[LAK on r2SCAN geometries] am-InGaZnO4, O atom (bonded to 3 Ga; 3.35 Å from the defect) at interstitial H (charge -1; as H on metal; nearest metals In at 1.8 Å, Zn at 2.0 Å, Ga at 2.9 Å, Ga at 3.0 Å and Ga at 3.2 Å) (remark: such values missed their lab check; a learned potential made the glass; usually not the lowest form at this charge; includes a lasting rearrangement of the glass): ¹⁷O quadrupole coupling constant (C_Q) = 3.70 MHz